Simulation summary

ordered AlP0.4Sb0.6 (R3m, no. 160) by PBEsol (remark: doubtful) => c-axis component of the lattice thermal conductivity tensor at 300 K 14.24 W/m-K